Relaxed structures from a DFT study of the Si vacancy on Si-terminated ThSi2-type LaSi2(101)

They can include metastable forms and reference structures, such as a clean host or a free molecule. Learned potentials proposed many of the starting structures, and made any amorphous part.

A slab (La60Si131), relaxed in r2SCAN with the first 72 atoms held:
191
Lattice="13.1292 -14.378 0 13.1292 14.378 0 0 0 25" pbc="T T F"
La 8.753 -7.786 6.5
La 13.129 -7.786 6.5
La 17.506 -7.786 6.5
La 2.188 -0.597 6.5
La 6.565 -0.597 6.5
La 10.941 -0.597 6.5
La 15.317 -0.597 6.5
La 19.694 -0.597 6.5
La 24.07 -0.597 6.5
La 8.753 6.592 6.5
La 13.129 6.592 6.5
La 17.506 6.592 6.5
Si 13.129 -12.826 7.187
Si 6.565 -5.637 7.187
Si 10.941 -5.637 7.187
Si 15.317 -5.637 7.187
Si 19.694 -5.637 7.187
Si 4.376 1.552 7.187
Si 8.753 1.552 7.187
Si 13.129 1.552 7.187
Si 17.506 1.552 7.187
Si 21.882 1.552 7.187
Si 10.941 8.741 7.187
Si 15.317 8.741 7.187
Si 13.129 -10.602 7.898
Si 6.565 -3.413 7.898
Si 10.941 -3.413 7.898
Si 15.317 -3.413 7.898
Si 19.694 -3.413 7.898
Si 4.376 3.776 7.898
Si 8.753 3.776 7.898
Si 13.129 3.776 7.898
Si 17.506 3.776 7.898
Si 21.882 3.776 7.898
Si 10.941 10.965 7.898
Si 15.317 10.965 7.898
Si 10.941 -9.565 8.229
Si 15.317 -9.565 8.229
Si 4.376 -2.376 8.229
Si 8.753 -2.376 8.229
Si 13.129 -2.376 8.229
Si 17.506 -2.376 8.229
Si 21.882 -2.376 8.229
Si 6.565 4.814 8.229
Si 10.941 4.814 8.229
Si 15.317 4.814 8.229
Si 19.694 4.814 8.229
Si 13.129 12.002 8.229
Si 10.941 -7.34 8.94
Si 15.317 -7.34 8.94
Si 4.376 -0.151 8.94
Si 8.753 -0.151 8.94
Si 13.129 -0.151 8.94
Si 17.506 -0.151 8.94
Si 21.882 -0.151 8.94
Si 6.565 7.038 8.94
Si 10.941 7.038 8.94
Si 15.317 7.038 8.94
Si 19.694 7.038 8.94
Si 13.129 14.227 8.94
La 8.753 -5.191 9.627
La 13.129 -5.191 9.627
La 17.506 -5.191 9.627
La 2.188 1.998 9.627
La 6.565 1.998 9.627
La 10.941 1.998 9.627
La 15.317 1.998 9.627
La 19.694 1.998 9.627
La 24.07 1.998 9.627
La 8.753 9.187 9.627
La 13.129 9.187 9.627
La 17.506 9.187 9.627
La 8.754 -9.074 10.633
La 13.129 -9.078 10.63
La 17.506 -9.078 10.63
La 2.188 -1.891 10.631
La 6.566 -1.887 10.634
La 10.946 -1.891 10.636
La 15.317 -1.888 10.631
La 19.689 -1.891 10.635
La 24.069 -1.887 10.634
La 8.752 5.304 10.633
La 13.129 5.302 10.633
La 17.506 5.302 10.633
Si 13.127 -14.081 11.31
Si 6.564 -6.885 11.313
Si 10.947 -6.888 11.31
Si 15.317 -6.908 11.322
Si 19.688 -6.888 11.31
Si 4.379 0.297 11.31
Si 8.757 0.297 11.315
Si 13.13 0.298 11.314
Si 17.504 0.298 11.314
Si 21.878 0.298 11.315
Si 10.941 7.492 11.313
Si 15.317 7.491 11.313
Si 13.135 -11.857 12.047
Si 4.37 2.521 12.047
Si 6.567 -4.669 12.062
Si 10.961 -4.679 12.066
Si 15.317 -4.685 12.05
Si 19.674 -4.679 12.066
Si 8.747 2.519 12.053
Si 13.128 2.518 12.056
Si 17.507 2.518 12.056
Si 21.888 2.519 12.053
Si 10.938 9.709 12.062
Si 15.317 9.709 12.06
Si 15.317 -10.858 12.316
Si 10.948 -10.846 12.35
Si 6.558 3.532 12.35
Si 4.373 -3.66 12.368
Si 8.761 -3.67 12.369
Si 13.138 -3.662 12.368
Si 17.497 -3.662 12.368
Si 21.874 -3.67 12.369
Si 10.938 3.527 12.361
Si 15.317 3.526 12.366
Si 19.697 3.527 12.361
Si 13.132 10.718 12.368
Si 10.942 -8.627 13.01
Si 4.375 -1.437 13.022
Si 8.758 -1.444 13.024
Si 13.123 -1.436 13.023
Si 17.511 -1.436 13.022
Si 21.877 -1.444 13.024
Si 15.317 5.75 13.017
Si 6.564 5.751 13.01
Si 10.942 5.751 13.016
Si 19.693 5.751 13.016
Si 13.131 12.941 13.022
Si 15.317 -8.665 13.056
La 8.758 -6.502 13.705
La 13.152 -6.5 13.698
La 17.483 -6.5 13.698
La 2.188 0.698 13.681
La 6.569 0.692 13.692
La 10.941 0.692 13.706
La 15.317 0.685 13.709
La 19.694 0.692 13.706
La 24.066 0.692 13.692
La 8.748 7.876 13.705
La 13.129 7.88 13.703
La 17.505 7.88 13.703
La 13.126 -10.306 14.783
La 6.56 -3.122 14.841
La 15.318 -3.098 14.835
La 4.38 4.072 14.783
La 8.743 4.073 14.825
La 13.129 4.061 14.833
La 17.506 4.061 14.833
La 21.891 4.074 14.825
La 10.945 11.256 14.841
La 15.317 11.258 14.844
La 10.945 -3.135 14.858
La 19.69 -3.135 14.858
Si 10.98 -8.18 15.356
Si 4.375 -0.975 15.363
Si 8.75 -0.992 15.363
Si 13.121 -0.992 15.363
Si 17.514 -0.991 15.363
Si 21.884 -0.992 15.363
Si 6.526 6.198 15.356
Si 10.94 6.191 15.355
Si 15.317 6.191 15.355
Si 19.694 6.191 15.355
Si 13.13 13.403 15.363
Si 13.136 -13.128 16.041
Si 15.317 -6.008 15.992
Si 4.37 1.25 16.041
Si 6.568 -5.987 16.091
Si 10.949 -5.985 16.092
Si 19.685 -5.985 16.092
Si 8.751 1.215 16.082
Si 13.124 1.207 16.099
Si 17.511 1.207 16.099
Si 21.884 1.215 16.082
Si 10.937 8.39 16.091
Si 15.317 8.394 16.088
Si 8.758 -4.897 16.346
Si 13.2 -4.888 16.337
Si 17.436 -4.888 16.337
Si 6.556 2.332 16.313
Si 10.936 2.309 16.347
Si 19.699 2.309 16.347
Si 24.079 2.332 16.313
Si 2.188 2.37 16.284
Si 8.747 9.481 16.346
Si 13.129 9.486 16.347
Si 17.506 9.486 16.347
Si 15.317 2.298 16.355

A slab (La60Si131), relaxed in r2SCAN with the first 72 atoms held:
191
Lattice="13.1292 -14.378 0 13.1292 14.378 0 0 0 25" pbc="T T F"
La 8.753 -7.786 6.5
La 13.129 -7.786 6.5
La 17.506 -7.786 6.5
La 2.188 -0.597 6.5
La 6.565 -0.597 6.5
La 10.941 -0.597 6.5
La 15.317 -0.597 6.5
La 19.694 -0.597 6.5
La 24.07 -0.597 6.5
La 8.753 6.592 6.5
La 13.129 6.592 6.5
La 17.506 6.592 6.5
Si 13.129 -12.826 7.187
Si 6.565 -5.637 7.187
Si 10.941 -5.637 7.187
Si 15.317 -5.637 7.187
Si 19.694 -5.637 7.187
Si 4.376 1.552 7.187
Si 8.753 1.552 7.187
Si 13.129 1.552 7.187
Si 17.506 1.552 7.187
Si 21.882 1.552 7.187
Si 10.941 8.741 7.187
Si 15.317 8.741 7.187
Si 13.129 -10.602 7.898
Si 6.565 -3.413 7.898
Si 10.941 -3.413 7.898
Si 15.317 -3.413 7.898
Si 19.694 -3.413 7.898
Si 4.376 3.776 7.898
Si 8.753 3.776 7.898
Si 13.129 3.776 7.898
Si 17.506 3.776 7.898
Si 21.882 3.776 7.898
Si 10.941 10.965 7.898
Si 15.317 10.965 7.898
Si 10.941 -9.565 8.229
Si 15.317 -9.565 8.229
Si 4.376 -2.376 8.229
Si 8.753 -2.376 8.229
Si 13.129 -2.376 8.229
Si 17.506 -2.376 8.229
Si 21.882 -2.376 8.229
Si 6.565 4.814 8.229
Si 10.941 4.814 8.229
Si 15.317 4.814 8.229
Si 19.694 4.814 8.229
Si 13.129 12.002 8.229
Si 10.941 -7.34 8.94
Si 15.317 -7.34 8.94
Si 4.376 -0.151 8.94
Si 8.753 -0.151 8.94
Si 13.129 -0.151 8.94
Si 17.506 -0.151 8.94
Si 21.882 -0.151 8.94
Si 6.565 7.038 8.94
Si 10.941 7.038 8.94
Si 15.317 7.038 8.94
Si 19.694 7.038 8.94
Si 13.129 14.227 8.94
La 8.753 -5.191 9.627
La 13.129 -5.191 9.627
La 17.506 -5.191 9.627
La 2.188 1.998 9.627
La 6.565 1.998 9.627
La 10.941 1.998 9.627
La 15.317 1.998 9.627
La 19.694 1.998 9.627
La 24.07 1.998 9.627
La 8.753 9.187 9.627
La 13.129 9.187 9.627
La 17.506 9.187 9.627
La 8.753 -9.053 10.644
La 13.121 -9.067 10.633
La 17.514 -9.083 10.627
La 2.17 -1.892 10.638
La 6.552 -1.893 10.638
La 15.336 -1.888 10.628
La 19.703 -1.894 10.626
La 24.056 -1.895 10.627
La 8.758 5.269 10.644
La 13.126 5.287 10.627
La 17.521 5.313 10.627
La 10.942 -1.889 10.662
Si 13.101 -14.073 11.3
Si 6.588 -6.868 11.334
Si 10.922 -6.859 11.336
Si 15.34 -6.889 11.295
Si 19.71 -6.914 11.314
Si 4.343 0.297 11.306
Si 8.764 0.286 11.322
Si 13.141 0.296 11.314
Si 17.526 0.305 11.304
Si 21.88 0.319 11.305
Si 10.934 7.46 11.31
Si 15.3 7.496 11.29
Si 13.099 -11.849 12.04
Si 15.355 -4.67 12.036
Si 19.711 -4.692 12.044
Si 4.348 2.521 12.024
Si 17.54 2.53 12.043
Si 10.928 9.685 12.038
Si 15.282 9.714 12.042
Si 6.547 -4.656 12.076
Si 10.949 -4.647 12.092
Si 8.762 2.486 12.116
Si 13.151 2.502 12.055
Si 21.881 2.546 12.065
Si 15.295 -10.86 12.35
Si 15.351 3.526 12.333
Si 10.921 -10.797 12.366
Si 4.346 -3.655 12.367
Si 8.731 -3.687 12.43
Si 13.163 -3.664 12.363
Si 17.54 -3.673 12.361
Si 21.883 -3.672 12.363
Si 6.561 3.515 12.357
Si 10.957 3.477 12.393
Si 19.713 3.583 12.362
Si 13.093 10.708 12.36
Si 10.911 -8.56 13.048
Si 15.348 -8.636 12.988
Si 13.19 -1.441 13.015
Si 17.549 -1.44 12.997
Si 21.878 -1.438 12.996
Si 6.59 5.711 13.025
Si 10.934 5.699 13.017
Si 15.308 5.753 12.974
Si 13.075 12.94 12.995
Si 8.712 -1.454 13.066
Si 4.309 -1.431 13.059
Si 19.716 5.814 13.054
La 6.491 0.724 13.576
La 17.439 7.894 13.642
La 13.215 -6.498 13.651
La 17.553 -6.524 13.681
La 2.101 0.711 13.676
La 15.382 0.7 13.692
La 19.718 0.716 13.676
La 24.036 0.715 13.676
La 8.763 7.835 13.685
La 13.091 7.861 13.676
La 10.986 0.673 13.78
La 8.745 -6.379 13.935
La 13.086 -10.293 14.797
La 19.729 -3.166 14.822
La 11.028 -3.064 14.833
La 15.406 -3.135 14.819
La 4.35 4.002 14.798
La 13.247 4.078 14.769
La 17.544 4.075 14.799
La 21.877 4.13 14.85
La 10.904 11.217 14.817
La 15.252 11.245 14.821
La 6.419 -3.097 14.877
La 8.817 3.848 15.002
Si 15.35 -8.227 15.33
Si 13.213 -0.982 15.337
Si 17.575 -1.005 15.335
Si 21.88 -1 15.332
Si 8.656 -0.854 15.343
Si 15.347 6.192 15.314
Si 13.086 13.37 15.335
Si 11.005 -8.103 15.379
Si 4.365 -0.975 15.441
Si 6.629 6.064 15.369
Si 10.921 6.084 15.356
Si 19.629 6.256 15.388
Si 6.228 -5.899 15.989
Si 11.278 -5.866 15.971
Si 12.97 -13.203 16.095
Si 19.741 -6.095 16.088
Si 15.474 -6.043 16.08
Si 13.363 1.23 16.128
Si 17.61 1.185 16.087
Si 21.87 1.202 16.065
Si 10.9 8.294 16.089
Si 15.169 8.364 16.071
Si 3.956 1.215 16.162
Si 13.355 -4.903 16.322
Si 11.361 2.308 16.323
Si 17.283 9.469 16.338
Si 15.046 -12.052 16.447
Si 17.613 -4.935 16.369
Si 15.5 2.32 16.389
Si 19.738 2.338 16.36
Si 23.996 2.342 16.363
Si 8.751 9.437 16.366
Si 13.024 9.462 16.362
Si 6.54 -0.379 16.451
Si 6.167 1.945 16.471

A slab (La60Si131), relaxed in r2SCAN with the first 72 atoms held:
191
Lattice="13.1292 -14.378 0 13.1292 14.378 0 0 0 25" pbc="T T F"
La 8.753 -7.786 6.5
La 13.129 -7.786 6.5
La 17.506 -7.786 6.5
La 2.188 -0.597 6.5
La 6.565 -0.597 6.5
La 10.941 -0.597 6.5
La 15.317 -0.597 6.5
La 19.694 -0.597 6.5
La 24.07 -0.597 6.5
La 8.753 6.592 6.5
La 13.129 6.592 6.5
La 17.506 6.592 6.5
Si 13.129 -12.826 7.187
Si 6.565 -5.637 7.187
Si 10.941 -5.637 7.187
Si 15.317 -5.637 7.187
Si 19.694 -5.637 7.187
Si 4.376 1.552 7.187
Si 8.753 1.552 7.187
Si 13.129 1.552 7.187
Si 17.506 1.552 7.187
Si 21.882 1.552 7.187
Si 10.941 8.741 7.187
Si 15.317 8.741 7.187
Si 13.129 -10.602 7.898
Si 6.565 -3.413 7.898
Si 10.941 -3.413 7.898
Si 15.317 -3.413 7.898
Si 19.694 -3.413 7.898
Si 4.376 3.776 7.898
Si 8.753 3.776 7.898
Si 13.129 3.776 7.898
Si 17.506 3.776 7.898
Si 21.882 3.776 7.898
Si 10.941 10.965 7.898
Si 15.317 10.965 7.898
Si 10.941 -9.565 8.229
Si 15.317 -9.565 8.229
Si 4.376 -2.376 8.229
Si 8.753 -2.376 8.229
Si 13.129 -2.376 8.229
Si 17.506 -2.376 8.229
Si 21.882 -2.376 8.229
Si 6.565 4.814 8.229
Si 10.941 4.814 8.229
Si 15.317 4.814 8.229
Si 19.694 4.814 8.229
Si 13.129 12.002 8.229
Si 10.941 -7.34 8.94
Si 15.317 -7.34 8.94
Si 4.376 -0.151 8.94
Si 8.753 -0.151 8.94
Si 13.129 -0.151 8.94
Si 17.506 -0.151 8.94
Si 21.882 -0.151 8.94
Si 6.565 7.038 8.94
Si 10.941 7.038 8.94
Si 15.317 7.038 8.94
Si 19.694 7.038 8.94
Si 13.129 14.227 8.94
La 8.753 -5.191 9.627
La 13.129 -5.191 9.627
La 17.506 -5.191 9.627
La 2.188 1.998 9.627
La 6.565 1.998 9.627
La 10.941 1.998 9.627
La 15.317 1.998 9.627
La 19.694 1.998 9.627
La 24.07 1.998 9.627
La 8.753 9.187 9.627
La 13.129 9.187 9.627
La 17.506 9.187 9.627
La 8.721 -9.081 10.622
La 2.188 -1.853 10.643
La 6.552 -1.873 10.631
La 10.951 -1.907 10.63
La 15.324 -1.93 10.644
La 19.695 -1.907 10.629
La 24.086 -1.874 10.627
La 8.777 5.294 10.628
La 13.145 5.285 10.623
La 17.48 5.29 10.62
La 13.121 -9.072 10.659
La 17.511 -9.072 10.659
Si 13.154 -14.025 11.339
Si 6.519 -6.883 11.289
Si 10.913 -6.898 11.309
Si 15.314 -6.889 11.348
Si 19.72 -6.899 11.309
Si 8.779 0.295 11.293
Si 13.147 0.257 11.319
Si 17.499 0.267 11.306
Si 21.865 0.303 11.289
Si 4.351 0.352 11.343
Si 10.973 7.49 11.295
Si 15.313 7.511 11.299
Si 6.507 -4.652 12.027
Si 10.895 -4.681 12.028
Si 19.744 -4.688 12.046
Si 8.8 2.512 12.036
Si 13.152 2.479 12.043
Si 17.484 2.485 12.035
Si 21.84 2.522 12.032
Si 10.99 9.722 12.031
Si 13.119 -11.811 12.11
Si 15.328 -4.696 12.109
Si 4.386 2.567 12.112
Si 15.315 9.745 12.055
Si 21.93 -3.671 12.348
Si 19.644 3.512 12.346
Si 10.894 -10.842 12.359
Si 8.709 -3.678 12.351
Si 13.12 -3.727 12.415
Si 17.545 -3.707 12.369
Si 4.346 -3.592 12.364
Si 6.615 3.53 12.366
Si 10.99 3.502 12.359
Si 15.317 3.505 12.363
Si 13.154 10.785 12.362
Si 15.318 -10.808 12.493
Si 10.833 -8.623 13.032
Si 8.765 -1.455 12.984
Si 13.144 -1.506 13.02
Si 17.523 -1.493 13.008
Si 4.344 -1.355 13.049
Si 21.883 -1.439 12.973
Si 11.014 5.739 12.986
Si 15.312 5.744 12.986
Si 19.6 5.742 12.982
Si 6.662 5.758 13.017
Si 13.164 13.023 13.045
Si 15.304 -8.553 13.11
La 8.613 -6.51 13.637
La 6.647 0.699 13.648
La 23.995 0.707 13.642
La 10.988 0.645 13.683
La 15.331 0.627 13.687
La 19.666 0.673 13.669
La 8.872 7.887 13.667
La 13.169 7.906 13.655
La 17.453 7.91 13.659
La 12.947 -6.475 13.765
La 17.621 -6.473 13.754
La 2.189 0.837 13.952
La 10.833 -3.191 14.8
La 19.819 -3.164 14.785
La 6.507 -3.111 14.808
La 8.878 4.035 14.806
La 13.181 3.996 14.821
La 17.449 4.006 14.813
La 21.746 4.044 14.806
La 11.003 11.27 14.79
La 15.314 11.333 14.842
La 12.939 -10.264 14.861
La 15.463 -3.287 14.88
La 4.55 4.13 14.87
Si 17.555 -1.104 15.348
Si 8.752 -1.037 15.326
Si 21.899 -1.021 15.314
Si 11.037 6.164 15.322
Si 15.31 6.18 15.32
Si 19.578 6.172 15.318
Si 10.743 -8.175 15.365
Si 13.19 -1.168 15.373
Si 4.434 -0.904 15.384
Si 6.71 6.177 15.352
Si 13.065 13.474 15.379
Si 15.297 -8.104 15.554
Si 12.781 -13.055 15.985
Si 10.515 -5.956 15.995
Si 4.731 1.324 15.987
Si 6.357 -6.023 16.08
Si 8.925 1.135 16.095
Si 13.185 1.054 16.089
Si 17.473 1.091 16.101
Si 21.721 1.148 16.088
Si 11.126 8.347 16.078
Si 15.302 8.383 16.058
Si 20.209 -6.09 16.224
Si 14.397 -5.967 16.279
Si 8.472 -4.943 16.339
Si 6.815 2.282 16.327
Si 23.824 2.287 16.323
Si 11.069 2.229 16.381
Si 15.319 2.218 16.373
Si 19.582 2.257 16.375
Si 9.063 9.482 16.446
Si 13.202 9.525 16.358
Si 17.402 9.521 16.358
Si 16.554 -6.337 16.659
Si 18.259 -4.899 16.737

A slab (La60Si131), relaxed in r2SCAN with the first 72 atoms held:
191
Lattice="13.1292 -14.378 0 13.1292 14.378 0 0 0 25" pbc="T T F"
La 8.753 -7.786 6.5
La 13.129 -7.786 6.5
La 17.506 -7.786 6.5
La 2.188 -0.597 6.5
La 6.565 -0.597 6.5
La 10.941 -0.597 6.5
La 15.317 -0.597 6.5
La 19.694 -0.597 6.5
La 24.07 -0.597 6.5
La 8.753 6.592 6.5
La 13.129 6.592 6.5
La 17.506 6.592 6.5
Si 13.129 -12.826 7.187
Si 6.565 -5.637 7.187
Si 10.941 -5.637 7.187
Si 15.317 -5.637 7.187
Si 19.694 -5.637 7.187
Si 4.376 1.552 7.187
Si 8.753 1.552 7.187
Si 13.129 1.552 7.187
Si 17.506 1.552 7.187
Si 21.882 1.552 7.187
Si 10.941 8.741 7.187
Si 15.317 8.741 7.187
Si 13.129 -10.602 7.898
Si 6.565 -3.413 7.898
Si 10.941 -3.413 7.898
Si 15.317 -3.413 7.898
Si 19.694 -3.413 7.898
Si 4.376 3.776 7.898
Si 8.753 3.776 7.898
Si 13.129 3.776 7.898
Si 17.506 3.776 7.898
Si 21.882 3.776 7.898
Si 10.941 10.965 7.898
Si 15.317 10.965 7.898
Si 10.941 -9.565 8.229
Si 15.317 -9.565 8.229
Si 4.376 -2.376 8.229
Si 8.753 -2.376 8.229
Si 13.129 -2.376 8.229
Si 17.506 -2.376 8.229
Si 21.882 -2.376 8.229
Si 6.565 4.814 8.229
Si 10.941 4.814 8.229
Si 15.317 4.814 8.229
Si 19.694 4.814 8.229
Si 13.129 12.002 8.229
Si 10.941 -7.34 8.94
Si 15.317 -7.34 8.94
Si 4.376 -0.151 8.94
Si 8.753 -0.151 8.94
Si 13.129 -0.151 8.94
Si 17.506 -0.151 8.94
Si 21.882 -0.151 8.94
Si 6.565 7.038 8.94
Si 10.941 7.038 8.94
Si 15.317 7.038 8.94
Si 19.694 7.038 8.94
Si 13.129 14.227 8.94
La 8.753 -5.191 9.627
La 13.129 -5.191 9.627
La 17.506 -5.191 9.627
La 2.188 1.998 9.627
La 6.565 1.998 9.627
La 10.941 1.998 9.627
La 15.317 1.998 9.627
La 19.694 1.998 9.627
La 24.07 1.998 9.627
La 8.753 9.187 9.627
La 13.129 9.187 9.627
La 17.506 9.187 9.627
La 8.738 -9.055 10.627
La 13.142 -9.094 10.621
La 17.506 -9.13 10.647
La 10.992 -1.892 10.627
La 15.339 -1.892 10.623
La 19.676 -1.892 10.624
La 24.022 -1.892 10.618
La 8.733 5.277 10.624
La 13.138 5.317 10.631
La 2.182 -1.894 10.69
La 6.57 -1.895 10.688
La 17.509 5.346 10.659
Si 13.094 -14.089 11.307
Si 10.972 -6.89 11.286
Si 15.339 -6.927 11.303
Si 19.67 -6.928 11.309
Si 4.378 0.236 11.347
Si 8.793 0.301 11.292
Si 13.175 0.312 11.297
Si 17.507 0.332 11.304
Si 21.85 0.313 11.3
Si 10.904 7.476 11.285
Si 15.328 7.523 11.348
Si 6.553 -6.844 11.35
Si 11.01 -4.677 12.031
Si 15.344 -4.7 12.024
Si 19.669 -4.7 12.028
Si 13.183 2.544 12.03
Si 21.838 2.544 12.034
Si 10.867 9.683 12.031
Si 13.12 -11.887 12.05
Si 6.6 -4.646 12.139
Si 4.377 2.421 12.149
Si 8.772 2.495 12.056
Si 17.512 2.566 12.061
Si 15.268 9.727 12.115
Si 10.91 -10.845 12.316
Si 10.966 3.53 12.319
Si 13.015 10.706 12.336
Si 15.325 -10.915 12.379
Si 8.846 -3.672 12.373
Si 13.194 -3.659 12.357
Si 17.507 -3.661 12.355
Si 21.824 -3.667 12.359
Si 6.551 3.468 12.372
Si 15.343 3.6 12.367
Si 19.678 3.61 12.363
Si 4.367 -3.654 12.542
Si 15.346 -8.691 13.009
Si 10.984 -8.626 12.97
Si 8.907 -1.427 12.976
Si 13.224 -1.427 12.996
Si 17.512 -1.423 12.992
Si 21.81 -1.433 12.996
Si 6.527 5.68 13.016
Si 10.883 5.741 12.979
Si 12.969 12.939 13.004
Si 15.331 5.83 13.068
Si 19.686 5.84 13.072
Si 4.398 -1.551 13.635
La 8.874 -6.486 13.667
La 13.208 -6.528 13.66
La 17.502 -6.547 13.669
La 2.077 0.624 13.712
La 6.708 0.638 13.667
La 15.368 0.744 13.675
La 19.663 0.739 13.67
La 23.96 0.736 13.682
La 11.088 0.755 13.671
La 8.672 7.847 13.663
La 12.995 7.866 13.656
La 17.507 8.046 14.055
La 13.047 -10.313 14.75
La 11.142 -3.167 14.821
La 15.383 -3.163 14.803
La 19.64 -3.164 14.809
La 8.785 4.005 14.797
La 13.152 4.071 14.792
La 21.852 4.085 14.789
La 10.764 11.212 14.828
La 17.518 4.151 14.863
Si 4.388 -3.54 14.961
La 4.319 3.838 14.983
La 14.714 11.164 14.961
La 7.178 -3.084 15.103
Si 15.351 -8.309 15.346
Si 10.947 -8.224 15.308
Si 13.243 -0.993 15.337
Si 17.513 -0.986 15.33
Si 21.779 -0.994 15.333
Si 9.145 -0.882 15.319
Si 10.892 6.124 15.313
Si 12.888 13.459 15.332
Si 6.499 6.05 15.356
Si 15.237 6.24 15.412
Si 19.779 6.273 15.415
Si 12.859 -13.111 16.13
Si 11.24 -6.085 16.102
Si 15.408 -6.106 16.082
Si 19.606 -6.115 16.083
Si 7.082 -5.932 16.095
Si 13.315 1.182 16.128
Si 17.529 1.216 16.072
Si 21.774 1.196 16.098
Si 10.629 8.27 16.111
Si 14.791 8.393 16.11
Si 14.932 -12.139 16.249
Si 9.19 1.263 16.219
Si 9.179 -5.01 16.437
Si 13.328 -4.952 16.39
Si 17.511 -4.952 16.378
Si 21.684 -4.965 16.406
Si 6.965 2.022 16.372
Si 15.405 2.354 16.381
Si 19.657 2.354 16.355
Si 23.871 2.362 16.404
Si 12.698 9.337 16.418
Si 11.24 2.37 16.5
Si 7.353 -0.288 16.807
